Relaxed structures from a DFT study of atomic O adsorbed on Rh(211) precovered with 1.7 acac per nm²

They can include metastable forms and reference structures, such as a clean host or a free molecule. Learned potentials proposed many of the starting structures, and made any amorphous part.

A slab (C15H21O7Rh120), relaxed in rev-vdW-DF2 with the first 60 atoms held:
163
Lattice="13.4753 0 0 -2.6951 13.2031 0 0 0 25" pbc="T T F"
Rh 6.738 0 6
Rh -0.27 1.32 6
Rh 6.199 2.641 6
Rh -0.808 3.961 6
Rh 5.66 5.281 6
Rh -1.347 6.601 6
Rh 5.121 7.922 6
Rh -1.887 9.242 6
Rh 4.582 10.562 6
Rh -2.426 11.883 6
Rh 2.156 0.44 6.778
Rh 8.624 1.76 6.778
Rh 1.617 3.081 6.778
Rh 8.085 4.401 6.778
Rh 1.078 5.721 6.778
Rh 7.546 7.042 6.778
Rh 0.539 8.362 6.778
Rh 7.007 9.682 6.778
Rh 0 11.002 6.778
Rh 6.468 12.323 6.778
Rh 11.05 0.88 7.556
Rh 4.043 2.2 7.556
Rh 10.511 3.521 7.556
Rh 3.504 4.841 7.556
Rh 9.972 6.161 7.556
Rh 2.965 7.482 7.556
Rh 9.433 8.802 7.556
Rh 2.426 10.122 7.556
Rh 8.894 11.443 7.556
Rh 1.887 12.763 7.556
Rh 0 0 8.334
Rh 6.468 1.32 8.334
Rh -0.539 2.641 8.334
Rh 5.929 3.961 8.334
Rh -1.078 5.281 8.334
Rh 5.39 6.601 8.334
Rh -1.617 7.922 8.334
Rh 4.851 9.242 8.334
Rh -2.156 10.562 8.334
Rh 4.312 11.883 8.334
Rh 8.894 0.44 9.112
Rh 1.887 1.76 9.112
Rh 8.355 3.081 9.112
Rh 1.347 4.401 9.112
Rh 7.816 5.721 9.112
Rh 0.808 7.042 9.112
Rh 7.277 8.362 9.112
Rh 0.27 9.682 9.112
Rh 6.738 11.002 9.112
Rh -0.269 12.323 9.112
Rh 4.312 0.88 9.89
Rh 10.78 2.2 9.89
Rh 3.773 3.521 9.89
Rh 10.241 4.841 9.89
Rh 3.234 6.161 9.89
Rh 9.702 7.482 9.89
Rh 2.695 8.802 9.89
Rh 9.163 10.122 9.89
Rh 2.156 11.443 9.89
Rh 8.624 12.763 9.89
Rh 13.193 1.317 10.647
Rh 6.179 2.637 10.649
Rh 12.114 6.596 10.645
Rh 11.572 9.238 10.643
Rh 4.031 13.199 10.646
Rh 12.644 3.955 10.658
Rh 5.632 5.281 10.652
Rh 5.099 7.916 10.65
Rh 4.554 10.56 10.658
Rh 11.025 11.882 10.655
Rh 2.135 0.438 11.392
Rh 8.615 1.752 11.414
Rh 1.59 3.08 11.397
Rh 8.059 4.397 11.391
Rh 1.05 5.721 11.428
Rh 7.525 7.04 11.391
Rh 0.529 8.349 11.413
Rh 6.976 9.678 11.396
Rh -0.02 10.995 11.394
Rh 6.44 12.323 11.429
Rh 11.065 0.881 12.157
Rh 4.042 2.204 12.21
Rh 10.509 3.536 12.222
Rh 3.506 4.83 12.239
Rh 9.974 6.17 12.178
Rh 2.962 7.474 12.201
Rh 9.43 8.803 12.203
Rh 2.432 10.136 12.239
Rh 8.888 11.424 12.229
Rh 1.89 12.768 12.183
Rh 6.507 1.334 12.999
Rh 12.921 2.631 13.04
Rh 5.926 3.97 13.006
Rh 12.386 5.278 13.02
Rh 5.409 6.609 13.032
Rh -1.596 7.934 12.984
Rh 4.842 9.235 13.021
Rh -2.151 10.562 13.007
Rh 4.306 11.889 13.043
Rh 10.779 13.197 13.046
Rh 1.852 1.753 13.686
Rh 8.34 3.125 13.683
Rh 1.324 4.356 13.684
Rh 7.795 5.726 13.68
Rh 7.257 8.359 13.691
Rh 0.264 9.699 13.68
Rh 6.713 10.959 13.69
Rh -0.299 12.325 13.669
Rh 8.842 0.43 13.773
Rh 0.783 7.049 13.76
Rh 4.334 0.874 14.44
Rh 9.716 7.472 14.433
Rh 10.757 2.237 14.476
Rh 3.754 3.483 14.482
Rh 10.21 4.842 14.508
Rh 3.174 6.137 14.486
Rh 2.69 8.798 14.455
Rh 9.165 10.108 14.489
Rh 2.096 11.46 14.503
Rh 8.612 12.723 14.466
O 10.026 0.675 15.417
O 0.269 6.788 15.818
H -1.036 9.69 16.146
H 7.2 2.645 16.267
H 6.294 4.192 16.254
H 11.622 7.454 16.322
H 6.119 0.597 16.447
C 5.109 1.02 16.425
O 10.092 5.433 16.444
C 10.57 7.759 16.36
O 2.765 8.411 16.419
O 1.675 11.97 16.418
C 4.034 0.051 16.503
C 5.043 2.46 16.507
C 0.979 6.016 16.523
C 2.433 5.995 16.505
C 9.617 6.68 16.511
C 3.263 7.192 16.509
H 5.337 7.743 16.494
C 10.349 9.192 16.49
H -2.11 11.087 16.513
O 3.946 3.154 16.557
O 9.184 9.754 16.561
H -0.793 12.996 16.553
C 6.346 3.191 16.701
H 7.55 6.15 16.686
C -1.901 10.034 16.739
H 2.881 5.135 17.012
C 2.683 0.344 17.097
H 2.459 1.417 17.078
H 5.032 6.067 17.066
C 4.659 7.099 17.073
H 7.904 7.867 17.092
H 0.597 4.031 17.191
C 8.269 6.835 17.158
H -0.814 5.134 17.322
C 0.274 5.057 17.44
H 6.528 3.298 17.785
H -1.624 9.945 17.805
H 4.647 7.471 18.113
H -0.014 13.192 18.142
H 8.36 6.55 18.221
H 0.566 5.238 18.486

A slab (C15H21O7Rh120), relaxed in rev-vdW-DF2 with the first 60 atoms held:
163
Lattice="13.4753 0 0 -2.6951 13.2031 0 0 0 25" pbc="T T F"
Rh 6.738 0 6
Rh -0.27 1.32 6
Rh 6.199 2.641 6
Rh -0.808 3.961 6
Rh 5.66 5.281 6
Rh -1.347 6.601 6
Rh 5.121 7.922 6
Rh -1.887 9.242 6
Rh 4.582 10.562 6
Rh -2.426 11.883 6
Rh 2.156 0.44 6.778
Rh 8.624 1.76 6.778
Rh 1.617 3.081 6.778
Rh 8.085 4.401 6.778
Rh 1.078 5.721 6.778
Rh 7.546 7.042 6.778
Rh 0.539 8.362 6.778
Rh 7.007 9.682 6.778
Rh 0 11.002 6.778
Rh 6.468 12.323 6.778
Rh 11.05 0.88 7.556
Rh 4.043 2.2 7.556
Rh 10.511 3.521 7.556
Rh 3.504 4.841 7.556
Rh 9.972 6.161 7.556
Rh 2.965 7.482 7.556
Rh 9.433 8.802 7.556
Rh 2.426 10.122 7.556
Rh 8.894 11.443 7.556
Rh 1.887 12.763 7.556
Rh 0 0 8.334
Rh 6.468 1.32 8.334
Rh -0.539 2.641 8.334
Rh 5.929 3.961 8.334
Rh -1.078 5.281 8.334
Rh 5.39 6.601 8.334
Rh -1.617 7.922 8.334
Rh 4.851 9.242 8.334
Rh -2.156 10.562 8.334
Rh 4.312 11.883 8.334
Rh 8.894 0.44 9.112
Rh 1.887 1.76 9.112
Rh 8.355 3.081 9.112
Rh 1.347 4.401 9.112
Rh 7.816 5.721 9.112
Rh 0.808 7.042 9.112
Rh 7.277 8.362 9.112
Rh 0.27 9.682 9.112
Rh 6.738 11.002 9.112
Rh -0.269 12.323 9.112
Rh 4.312 0.88 9.89
Rh 10.78 2.2 9.89
Rh 3.773 3.521 9.89
Rh 10.241 4.841 9.89
Rh 3.234 6.161 9.89
Rh 9.702 7.482 9.89
Rh 2.695 8.802 9.89
Rh 9.163 10.122 9.89
Rh 2.156 11.443 9.89
Rh 8.624 12.763 9.89
Rh 6.718 -0.001 10.646
Rh 12.653 3.955 10.646
Rh 12.11 6.596 10.644
Rh 11.562 9.236 10.65
Rh 4.567 10.558 10.646
Rh 13.18 1.319 10.653
Rh 6.175 2.64 10.657
Rh 5.641 5.276 10.655
Rh 5.094 7.917 10.655
Rh 11.028 11.879 10.651
Rh 2.125 0.439 11.398
Rh 8.6 1.755 11.401
Rh 1.592 3.082 11.429
Rh 8.067 4.4 11.395
Rh 1.066 5.708 11.413
Rh 7.516 7.039 11.406
Rh 0.52 8.353 11.394
Rh 6.979 9.673 11.408
Rh -0.027 10.999 11.394
Rh 6.455 12.323 11.397
Rh 11.057 0.892 12.229
Rh 4.048 2.19 12.239
Rh 10.515 3.524 12.182
Rh 3.503 4.834 12.201
Rh 9.966 6.168 12.204
Rh 2.97 7.494 12.238
Rh 9.434 8.789 12.239
Rh 2.43 10.128 12.182
Rh 8.893 11.44 12.175
Rh 1.885 12.767 12.207
Rh 6.474 1.323 13.011
Rh 12.929 2.64 13.019
Rh 5.949 3.968 13.038
Rh -1.06 5.293 12.985
Rh 5.387 6.606 13.027
Rh -1.608 7.919 13.007
Rh 4.842 9.242 13.038
Rh -2.155 10.552 13.019
Rh 4.344 11.903 12.995
Rh 10.765 13.2 13.018
Rh 8.928 0.438 13.701
Rh 1.865 1.716 13.684
Rh 8.335 3.079 13.684
Rh 7.793 5.722 13.692
Rh 0.803 7.058 13.681
Rh 7.274 8.379 13.706
Rh 0.242 9.684 13.669
Rh 6.692 10.995 13.68
Rh -0.302 12.316 13.686
Rh 1.322 4.411 13.762
Rh 10.245 4.831 14.429
Rh 2.174 11.437 14.438
Rh 4.29 0.843 14.481
Rh 10.748 2.199 14.507
Rh 3.711 3.497 14.486
Rh 3.23 6.157 14.455
Rh 9.7 7.469 14.488
Rh 2.639 8.821 14.498
Rh 9.139 10.089 14.526
Rh 8.601 12.789 14.539
O 0.801 4.151 15.815
O 9.105 11.482 15.788
H -0.555 7.126 16.154
H 7.721 0.011 16.282
H 6.811 1.554 16.268
H 12.151 4.856 16.315
O 10.656 2.805 16.442
C 11.093 5.141 16.353
O 3.306 5.766 16.418
O 2.204 9.327 16.412
C 2.938 11.582 16.427
C 1.508 3.38 16.523
C 2.963 3.351 16.502
C 10.161 4.045 16.51
C 3.798 4.546 16.51
H 5.874 5.087 16.505
C 10.843 6.572 16.487
H -0.268 10.348 16.535
C 1.864 10.61 16.498
H 3.949 11.16 16.454
C 2.869 13.022 16.511
O 4.464 0.509 16.557
O 9.664 7.106 16.557
H -1.662 8.489 16.551
C 6.864 0.552 16.714
H 8.103 3.481 16.685
C -1.427 7.437 16.753
H 3.405 2.489 17.01
H 1.067 1.395 17.139
H 5.559 3.413 17.078
C 5.19 4.447 17.082
H 8.43 5.203 17.094
C 0.51 10.899 17.085
H 0.283 11.972 17.067
C 8.811 4.177 17.157
C 0.799 2.424 17.438
H -0.289 2.544 17.361
H 7.039 0.658 17.799
H -1.147 7.332 17.817
H 5.174 4.821 18.121
H 0.502 10.542 18.129
H 8.906 3.891 18.221
H 1.138 2.551 18.478

A slab (C15H21O7Rh120), relaxed in rev-vdW-DF2 with the first 60 atoms held:
163
Lattice="13.4753 0 0 -2.6951 13.2031 0 0 0 25" pbc="T T F"
Rh 6.738 0 6
Rh -0.27 1.32 6
Rh 6.199 2.641 6
Rh -0.808 3.961 6
Rh 5.66 5.281 6
Rh -1.347 6.601 6
Rh 5.121 7.922 6
Rh -1.887 9.242 6
Rh 4.582 10.562 6
Rh -2.426 11.883 6
Rh 2.156 0.44 6.778
Rh 8.624 1.76 6.778
Rh 1.617 3.081 6.778
Rh 8.085 4.401 6.778
Rh 1.078 5.721 6.778
Rh 7.546 7.042 6.778
Rh 0.539 8.362 6.778
Rh 7.007 9.682 6.778
Rh 0 11.002 6.778
Rh 6.468 12.323 6.778
Rh 11.05 0.88 7.556
Rh 4.043 2.2 7.556
Rh 10.511 3.521 7.556
Rh 3.504 4.841 7.556
Rh 9.972 6.161 7.556
Rh 2.965 7.482 7.556
Rh 9.433 8.802 7.556
Rh 2.426 10.122 7.556
Rh 8.894 11.443 7.556
Rh 1.887 12.763 7.556
Rh 0 0 8.334
Rh 6.468 1.32 8.334
Rh -0.539 2.641 8.334
Rh 5.929 3.961 8.334
Rh -1.078 5.281 8.334
Rh 5.39 6.601 8.334
Rh -1.617 7.922 8.334
Rh 4.851 9.242 8.334
Rh -2.156 10.562 8.334
Rh 4.312 11.883 8.334
Rh 8.894 0.44 9.112
Rh 1.887 1.76 9.112
Rh 8.355 3.081 9.112
Rh 1.347 4.401 9.112
Rh 7.816 5.721 9.112
Rh 0.808 7.042 9.112
Rh 7.277 8.362 9.112
Rh 0.27 9.682 9.112
Rh 6.738 11.002 9.112
Rh -0.269 12.323 9.112
Rh 4.312 0.88 9.89
Rh 10.78 2.2 9.89
Rh 3.773 3.521 9.89
Rh 10.241 4.841 9.89
Rh 3.234 6.161 9.89
Rh 9.702 7.482 9.89
Rh 2.695 8.802 9.89
Rh 9.163 10.122 9.89
Rh 2.156 11.443 9.89
Rh 8.624 12.763 9.89
Rh 5.647 5.275 10.648
Rh 12.11 6.598 10.649
Rh 5.095 7.914 10.647
Rh 11.568 9.242 10.648
Rh 4.56 10.562 10.647
Rh 6.723 0.001 10.652
Rh 13.198 1.325 10.65
Rh 6.175 2.638 10.66
Rh 12.649 3.958 10.655
Rh 11.029 11.892 10.656
Rh 2.132 0.464 11.442
Rh 8.603 1.752 11.422
Rh 1.592 3.09 11.434
Rh 8.067 4.396 11.385
Rh 1.056 5.704 11.431
Rh 7.528 7.039 11.388
Rh 0.522 8.35 11.387
Rh 6.978 9.676 11.39
Rh -0.026 11.006 11.391
Rh 6.452 12.327 11.411
Rh 11.068 0.883 12.152
Rh 4.056 2.198 12.238
Rh 10.509 3.537 12.221
Rh 3.507 4.827 12.186
Rh 9.974 6.168 12.19
Rh 2.965 7.479 12.232
Rh 9.435 8.803 12.21
Rh 2.431 10.127 12.18
Rh 8.893 11.429 12.221
Rh 1.894 12.762 12.203
Rh 13.464 0.01 13.044
Rh 6.492 1.325 13.027
Rh 12.915 2.641 13.002
Rh 5.901 3.962 13.048
Rh -1.079 5.293 13.021
Rh 5.411 6.601 13.006
Rh -1.62 7.933 12.999
Rh 4.837 9.241 13.01
Rh -2.151 10.566 13.02
Rh 4.336 11.888 13.017
Rh 1.885 1.739 13.74
Rh 8.332 3.131 13.688
Rh 7.772 5.707 13.679
Rh 0.795 7.079 13.685
Rh 7.224 8.357 13.676
Rh 0.231 9.669 13.671
Rh 6.725 10.96 13.678
Rh -0.319 12.309 13.678
Rh 8.843 0.432 13.767
Rh 1.278 4.436 13.861
Rh 9.636 7.448 14.443
Rh 2.09 11.404 14.438
Rh 4.346 0.83 14.464
Rh 10.733 2.225 14.464
Rh 3.81 3.42 14.51
Rh 10.22 4.85 14.49
Rh 3.269 6.243 14.456
Rh 2.65 8.83 14.477
Rh 9.139 10.121 14.48
Rh 8.607 12.721 14.465
O 10.015 0.655 15.426
O 2.121 2.556 15.741
H 13.048 1.99 15.943
C 1.144 3.465 15.892
C 1.419 4.867 16.032
O 3.878 4.912 16.022
H -0.853 7.469 16.001
H 5.027 11.413 16.062
C 2.708 5.493 16.347
O 10.78 5.566 16.307
O 3.179 9.511 16.311
C -0.147 2.928 16.447
H 12.514 3.662 16.36
H 0.559 5.454 16.372
C 10.587 6.886 16.357
C 2.987 10.83 16.366
O 4.496 0.483 16.524
O 9.468 9.765 16.525
C 1.612 11.278 16.536
C 9.223 7.351 16.55
C 11.802 7.705 16.7
C 8.743 8.706 16.686
H 11.59 8.78 16.663
H 0.893 10.479 16.743
C 4.191 11.649 16.74
C 1.116 12.617 16.738
H 3.986 12.725 16.705
H 8.491 6.568 16.774
H 6.65 8.106 16.785
H 6.947 9.875 16.885
H 1.999 0.528 17.009
H -0.933 11.943 17.007
C 7.324 8.886 17.17
C -0.27 12.767 17.309
H 3.688 7.065 17.448
H 0.006 2.705 17.519
C 2.766 6.47 17.491
H 1.907 7.154 17.465
H -1.35 7.431 17.721
H 4.495 11.37 17.765
H 7.327 8.817 18.272
H 2.745 5.914 18.446
H -0.189 12.747 18.41
